DD-PBE0 on HSE06 geometries gives Ge_Zr–Ge_Zr in monoclinic zirconia (charge +1, spin 1/2, about Ci symmetry, nucleus: Zr with 7 O at 2.01 to 2.31 Å, 2.26 Å from the atom with the most spin, mean of 2 alike) a quadrupolar coupling constant of ⁹¹Zr of -35.2 MHz and a N↑ − N↓ in the atom's Voronoi cell of -0.002 electrons.
DFT-HSE06 predicts that C on O's site next to C on O's site in HfZrO4 (space group Pc) (polar orthorhombic phase, Hf and Zr in alternate (001) planes, charge +1, spin 1/2, on the O site with 2 Hf and 2 Zr at a mean 2.19 Å and the O site with 2 Hf and 2 Zr at a mean 2.19 Å, about C1 symmetry, nucleus: Zr with 5 O at 2.04 to 2.25 Å and 2 C at 2.24 to 2.27 Å, 2.24 Å from the atom with the most spin) (remark: not checked against measurements; this charge is never the stable one; the sign means little, as η is near 1) has a quadrupolar coupling constant of ⁹¹Zr of 32.4 MHz and a quadrupolar asymmetry parameter η_Q of 0.92.